monoclinic HfO$_2$, S–Sn defect pair (S$_{\mathrm{O}}$–Sn$_{\mathrm{Hf}}$), charge +1, spin 1/2, on the O site with 3 Hf at a mean 2.08 Å, about C1 symmetry, nucleus: O with 3 Hf at 2.08 to 2.14 Å, 2.97 Å from the atom with the most spin by HSE06 hybrid DFT (remark: this charge is never the stable one) -> ¹⁷O HFC principal value A$_{ii}$ (lowest in magnitude) -2.31 MHz, oxygen-17 hyperfine interaction tensor eigenvalue with the middle absolute value -2.36 MHz, oxygen-17 hyperfine interaction tensor eigenvalue farthest from zero -16.3 MHz, A$_{iso}$^core(¹⁷O) 3.74 MHz